Calculated properties

## (101)-oriented alpha-cristobalite SiO2 with 4.9 Q3 Si-OH surface sites per nm², band of the antisymmetric Si-O stretch of O bonded to two Si (one mode per cell) at the reacting site before the step O-SiMe3* + SiH2Cl2 → O-SiH2Cl* + SiMe3Cl (earlier: SiMe3(NMe2) binds at O-H and loses NMe2 as HNMe2), 1.6 nm² cell
rev-vdW-DF2 results
bond length averaged over the stretching bonds: 1.640 Å